DFT results

- Li2Ga22Ge3 (space group P1), close pair: PBEsol d_min(Li–Li) 2.938 angstrom
- Cr9Li2Si16 (space group #1), long dopant–dopant distance: r2SCAN d_min(Li–Li) 4.014 angstrom
- Pt4LiCu11 (space group #38), close dopant pair: r2SCAN d_min(Li–Li) 2.639 angstrom